## CoMnGe [P-62m, hexagonal]
r²SCAN results
CIE 1976 lightness: 80
redness (a*): -3
yellowness (b*): 0.00
chroma in the CIE L*a*b* colour space: 3

## LaRuIn [C2/m]
r²SCAN results
CIE 1976 lightness: 79
redness (a*): 1
yellowness (b*): 1
chroma in the CIE L*a*b* colour space: 1

## Hf3Tc2In [P4/mmm]
r²SCAN results
CIE 1976 lightness: 78
redness (a*): 0.00
yellowness (b*): -1
chroma in the CIE L*a*b* colour space: 1

## CuGe₂Te₄ [P-42m, tetragonal]
r2SCAN+rVV10 results
CIE 1976 lightness: 68
redness (a*): 7
yellowness (b*): 5
chroma in the CIE L*a*b* colour space: 8

## Al₃Er₂Si₂ [C2/m, monoclinic]
r²SCAN results
CIE 1976 lightness: 80
redness (a*): 0.00
yellowness (b*): -1
chroma in the CIE L*a*b* colour space: 1

## ZnPd₂Am₂ [Immm, orthorhombic]
r²SCAN results
CIE 1976 lightness: 77
redness (a*): 2
yellowness (b*): 2
chroma in the CIE L*a*b* colour space: 3

## Ti₂ScB₆ [P6/mmm, hexagonal]
r²SCAN results
CIE 1976 lightness: 77
redness (a*): -3
yellowness (b*): 3
chroma in the CIE L*a*b* colour space: 4

## Au₂Ca₃Sb [P-3m1, trigonal]
r²SCAN results
CIE 1976 lightness: 77
redness (a*): 5
yellowness (b*): 5
chroma in the CIE L*a*b* colour space: 7

## BiAu₃Sr₂ [Fmmm, orthorhombic]
r²SCAN results
CIE 1976 lightness: 73
redness (a*): 6
yellowness (b*): 2
chroma in the CIE L*a*b* colour space: 6

## Ru₅MoY₂B₂ [P4/mbm, tetragonal]
r²SCAN results
CIE 1976 lightness: 80
redness (a*): -1
yellowness (b*): 0.00
chroma in the CIE L*a*b* colour space: 1

## NbPdBa₂O₆ [Fm-3m, cubic]
r²SCAN results
CIE 1976 lightness: 46
redness (a*): -5
yellowness (b*): -4
chroma in the CIE L*a*b* colour space: 7

## Mo₃W₆Nb₂ [C2/m, monoclinic]
r²SCAN results
CIE 1976 lightness: 81
redness (a*): 1
yellowness (b*): 2
chroma in the CIE L*a*b* colour space: 3

## ZrSrAs₂ [R-3m, rhombohedral]
r2SCAN+rVV10 results
CIE 1976 lightness: 68
redness (a*): 5
yellowness (b*): 17
chroma in the CIE L*a*b* colour space: 18

## AuPd₅Nb₆ [Immm, orthorhombic]
r²SCAN results
CIE 1976 lightness: 83
redness (a*): 1
yellowness (b*): 13
chroma in the CIE L*a*b* colour space: 13

## BaRuSn3 [I4mm]
r²SCAN results
CIE 1976 lightness: 74
redness (a*): 0.00
yellowness (b*): 5
chroma in the CIE L*a*b* colour space: 5

## Sn₄Au₂Pd [C2/m, monoclinic]
r²SCAN results
CIE 1976 lightness: 88
redness (a*): -1
yellowness (b*): 0.00
chroma in the CIE L*a*b* colour space: 1

## Y2Pd3Au3 [R32]
r²SCAN results
CIE 1976 lightness: 76
redness (a*): -1
yellowness (b*): 5
chroma in the CIE L*a*b* colour space: 5

## Sn₂AgPd₈ [Immm, orthorhombic]
r²SCAN results
CIE 1976 lightness: 82
redness (a*): 1
yellowness (b*): 4
chroma in the CIE L*a*b* colour space: 4

## Tl₄Mg₂Na₅ [P2/m, monoclinic]
r²SCAN results
CIE 1976 lightness: 84
redness (a*): 10
yellowness (b*): 1
chroma in the CIE L*a*b* colour space: 10

## YCoC2 [Cmcm]
r²SCAN results
CIE 1976 lightness: 76
redness (a*): -3
yellowness (b*): 2
chroma in the CIE L*a*b* colour space: 3

## Zn₃PtSr₄ [Pmm2, orthorhombic]
r²SCAN results
CIE 1976 lightness: 81
redness (a*): -2
yellowness (b*): 11
chroma in the CIE L*a*b* colour space: 11

## Al₄PuCe [F-43m, cubic]
r²SCAN results
CIE 1976 lightness: 79
redness (a*): 1
yellowness (b*): -1
chroma in the CIE L*a*b* colour space: 2

## Zn₄CuPt₃La₂ [P-4m2, tetragonal]
r²SCAN results
CIE 1976 lightness: 78
redness (a*): 7
yellowness (b*): 8
chroma in the CIE L*a*b* colour space: 11

## BaAl2Si2 [Pnma]
r²SCAN results
CIE 1976 lightness: 78
redness (a*): -1
yellowness (b*): -2
chroma in the CIE L*a*b* colour space: 2